Be6Te5S [Cm, no. 8] was studied in DFT (PBEsol) (remark: doubtful), where its electron effective mass m* equals 0.34 m₀.
the CuMnAl2(110) surface [P4/mmm, no. 123] (5.9-Å-thick slab) was studied in DFT (PBEsol), where its electronic DOS in a window of about ±0.2 eV centered on the Fermi energy equals 0.570 states/eV per atom, its spin polarisation in the vicinity of the Fermi level equals -35.76 % and its largest local spin magnetic moment μ_spin equals 2.895 Bohr magnetons.
Zn3SO2 [Cmc21, no. 36] was studied in DFT (PBE), where its a equals 10.44 Å, its lattice parameter b equals 5.970 Å, its cell parameter along the c axis equals 5.619 Å, its density equals 4.936 g/cm3, its mean nearest-neighbour (NN) spacing equals 2.071 Å and its shortest interatomic distance equals 2.017 Å.
BaMg2Tl [Fm-3m] was studied in DFT (r2SCAN), where its average band velocity magnitude at EF equals 8.183 10⁵ m/s.
The (010) surface of Pb6SeS5 [C2/m] (12.8 Å film) was studied in DFT (r2SCAN), where its calculated energy band gap equals 1.41 eV.
the Sn2CuCo(11-20) surface [P-3m1, no. 164] (8.0-Å-thick slab) was studied in DFT (PBEsol), where its electronic DOS in a window of about ±0.2 eV centered on the Fermi energy equals 0.780 states/eV per atom.
A two-dimensional structure of Ge2TeSe was studied in HSE03, where its E_vac − E_CBM equals 3.30 eV.
Within LDA (VWN), Li3NaI4 [Pm-3m, no. 221] is found to have an electron effective mass m* of 0.28 m₀.
Within DFT (PBE), the (010) surface of RhCo2 [Immm] (9.0 Å film) is found to have a mean nearest-neighbour (NN) spacing of 2.507 Å, a slab thickness d between the centres of the outermost atoms of 7.216 Å and a shortest interatomic distance of 2.468 Å.
A sheet of α-SnSe [Pnma] (2 layers) was studied in rev-vdW-DF2, where its electron effective mass m* equals 0.14 m₀.
Within DFT (PBE), Ga substituting for Si in WSiC2 [P63mc] (1 in 8) (remark: doubtful: it includes the strain energy of another functional's geometry) is found to have a substitution energy of 1.08 eV.
Within RPBE, a neutral vacancy on the O sublattice in PbSb2O6-type strontium metaantimonate [P-31m, no. 162] (27-atom host supercell, chemical potentials taken from the elemental phases) (remark: doubtful: it includes the strain energy of another functional's geometry) is found to have a defect formation enthalpy ΔHf of 2.94 eV.
Within hybrid DFT (HSE06), a neutral vacancy on the C sublattice (next to 4 Ge) in GeSiC2 [P3m1, no. 156] (32-atom simulation cell) (remark: doubtful) is found to have a net spin magnetization integrated over the cell of 0.500 Bohr magnetons and a largest local spin magnetic moment μ_spin of 0.144 Bohr magnetons.
Ni on the Co site in B2 cobalt aluminide [Pm-3m, no. 221] (6.25% Ni doping) was studied in DFT (PBE) (remark: doubtful), where its electronic DOS in a window of about ±0.4 eV centered on the Fermi energy equals 0.475 states/eV per atom.
A two-dimensional structure of WS3 (tungsten trisulfide) [P4/ncc, no. 130] (thickness of 3 layers) was studied in rev-vdW-DF2, where its IP equals 5.95 eV.
the GaPSe4(100) surface [I-4, no. 82] (12.0-Å-thick slab) was studied in SCAN (remark: doubtful: it includes the strain energy of another functional's geometry), where its surface energy equals 0.36 J m⁻².
Within DFT (PBEsol), the (11-20) surface of ScAlP2 [P3m1] (4.0 Å film) is found to have a surface energy of 0.77 J m⁻².
Within GLLB-SC, TiHfS4 [P2/m, no. 10] is found to have a calculated minimum direct energy gap of 0.859 eV.
Within DFT (PBE), RuFe [C2/m, no. 12] (remark: doubtful: it includes the strain energy of another functional's geometry) is found to have a mixing energy relative to Ru and Fe in the P63/mmc structure of 49.42 meV/atom.
A neutral C interstitial in VF2 [P42/mnm] (24-atom cell) was studied in DFT (PBE) (remark: doubtful), where its largest local spin magnetic moment μ_spin equals 2.668 Bohr magnetons.
A two-dimensional structure of PtSnSe4 was studied in DFT (PBEsol), where its E_vac − E_CBM equals 4.71 eV.
Within MACE-MPA-0 (machine-learned potential), the B2 AgSc(110) surface [Pm-3m, no. 221] (14.6-Å-thick slab) is found to have a surface energy of 1.05 J m⁻².
Within DFT (PBEsol), GaInCd2Sc2C4 [I-42m, no. 121] is found to have a V/N of 15.9 Å³ per atom.
Within DFT-LDA, B1 indium monoselenide is found to have an electronic DOS in a window of about ±0.4 eV centered on the Fermi energy of 0.423 states/eV per atom.
Within DFT (PBEsol), rocksalt thorium mononitride [Fm-3m, no. 225] is found to have an electronic DOS in a window of about ±0.4 eV centered on the Fermi energy of 0.441 states/eV per atom.
A two-dimensional structure of Sc2SeTe2 was studied in DFT (PBE) (remark: doubtful), where its IP equals 5.42 eV.
Within DFT (r2SCAN), a neutral vacancy on the Si sublattice in LuYSi2O7 [C2, no. 5] (33-atom simulation cell) is found to have a calculated widest gap in the density of states around EF of 3.532 eV and a calculated occupied-unoccupied gap of 1.254 eV.
InGaNAs [R3m] was studied in PBE+D3 (remark: doubtful: it includes the strain energy of another functional's geometry), where its formation energy from the elements equals 0.16 eV atom⁻¹.
NaH3SO5 [Cc, no. 9] was studied in MACE-MPA-0 (machine-learned potential), where its incompressibility equals 22 GPa.
Within hybrid DFT (HSE06), a neutral vacancy on the Sc sublattice (site 1 of 3) in InScN2 [Pmm2, no. 25] (24-atom simulation cell) (remark: doubtful: the moment doesn't fit the electron count, so bands are partly filled on this k-mesh) is found to have a calculated widest gap in the density of states around EF of 1.411 eV, a calculated occupied-unoccupied gap of 0.000 eV, a net spin magnetization integrated over the cell of 2.499 Bohr magnetons and a largest local spin magnetic moment μ_spin of 0.419 Bohr magnetons.
PbLi3KO4 [P-1, no. 2] was studied in r2SCAN+rVV10, where its formation energy from the elements equals -1.72 eV atom⁻¹.
Within DFT-LDA, TaAsP [Cm, no. 8] is found to have an electronic DOS in a window of about ±0.4 eV centered on the Fermi energy of 0.120 states/eV per atom.